Calculated properties

At the RPBE ΔSCF on r2SCAN+rVV10 geometries level, a C atom (bonded to 3 H and O; one of 4 alike) of intact adsorbed Ti(OMe)4 on bare Ir(111) (coverage 0.98 per nm²) (remark: not checked against measurements) shows a core-level C 1s binding-energy shift (relative to C bonded to 3 H and O in gaseous Ti(OMe)4, after adding the adsorbate-free surface's work function) of -0.51 eV.

At the PBEsol ΔSCF on r2SCAN+rVV10 geometries level, a C atom (bonded to 3 H and Al; C-Al 2.03 Å) of intact adsorbed Al2Me6 on hydroxylated α-Al2O3(0001), with 15.3 bridging OH per nm² (coverage 0.73 per nm²) (remark: not checked against measurements; partly dissociated, with a bond stretched by over 18%) shows a core-level C 1s binding-energy shift (relative to C bonded to 3 H and Al in gaseous Al2Me6) of -1.28 eV.

According to r2SCAN ΔSCF on r2SCAN+rVV10 geometries, a C atom (bonded to 3 H and C; one of 2 alike) of intact adsorbed ZnEt2 on adsorbate-free Cu (111) facet (adsorbate coverage of 0.67 per nm²) (remark: not checked against measurements; at best metastable, as a reacted form is lower) has a C 1s core-level shift vs. C bonded to 3 H and C in gaseous DEZ (adsorbate-free surface work function added) of -1.44 eV, an initial-state part of the C 1s shift (relative to C bonded to 3 H and C in gaseous ZnEt2, after adding the adsorbate-free surface's work function) of 0.70 eV and a final-state (screening) part of the C 1s shift (relative to C bonded to 3 H and C in gaseous ZnEt2, after adding the adsorbate-free surface's work function) of -2.14 eV.

At the PBEsol ΔSCF on r2SCAN+rVV10 geometries level, a C atom (in a molecule with no bond to the surface; bonded to 3 H and C) of intact adsorbed RuCpEt(CO)2 on α-cristobalite SiO2(101) slab with single (Q3) silanols at a coverage of 4.9 nm⁻² (adsorbate coverage of 0.61 per nm²) (remark: not checked against measurements) shows a core-level C 1s binding-energy shift (relative to C bonded to 3 H and C in gaseous RuCpEt(CO)2) of 0.19 eV.

According to HSE06 ΔSCF on r2SCAN+rVV10 geometries, a C atom (in C4F5; bonded to F and 2 C, and to O of the surface) of reacted hexafluorobutadiene (split into F (on Ga) and C4F5 (on Ga and O)) on bare β-Ga2O3 (010) surface (adsorbate coverage of 0.73 per nm²) (remark: not checked against measurements; the surface is metastable, as it has a lower form; other products may be lower) has a ΔEB(C 1s) relative to C(2 C, F) in gaseous C4F6 of 0.11 eV.

At the r2SCAN ΔSCF on r2SCAN+rVV10 geometries level, a C atom (in C3H9Si; bonded to 3 H and Si) of reacted SiMe3Cl (split into C3H9Si (on Ta) and Cl (on Ta)) on adsorbate-free Ta (110) facet (adsorbate coverage of 0.81 per nm²) (remark: not checked against measurements; other products may be lower) shows a work-function-corrected C 1s BE shift (adsorbate-free surface Φ added) relative to C bonded to 3 H and Si in gas-phase TMSCl of -1.43 eV, an initial-state part of the C 1s shift (relative to C bonded to 3 H and Si in gaseous SiMe3Cl, after adding the adsorbate-free surface's work function) of 0.87 eV and a final-state (screening) part of the C 1s shift (relative to C bonded to 3 H and Si in gaseous SiMe3Cl, after adding the adsorbate-free surface's work function) of -2.30 eV.

According to PBEsol ΔSCF on r2SCAN+rVV10 geometries, a C atom (in C2H6Ga; bonded to 3 H and Ga; C-Ga 1.95 Å) of the adsorbed product of the step O-H* + GaMe3 → O-GaMe2* + CH4 on hydroxylated cubic bixbyite In2O3(111) (3.4 bridging OH/nm²) (adsorbate coverage of 0.56 per nm²) (remark: not checked against measurements; the product may have lower forms) has a C 1s binding energy shift with respect to C bound to 3 H and one Ga in gaseous trimethylgallium of -1.87 eV.

According to HSE06 ΔSCF on r2SCAN+rVV10 geometries, a C atom (in a molecule with no bond to the surface; bonded to 2 H and 2 C; one of 2 alike) of intact adsorbed BuOH on β-Si3N4(0001) slab terminated by 6.0 NH2 and 6.0 NH per square nanometer of surface (adsorbate coverage of 0.67 per nm²) (remark: not checked against measurements) has a core-level C 1s binding-energy shift (relative to C bonded to 2 H and 2 C in gaseous BuOH, a mean over 2 such atoms) of -1.22 eV.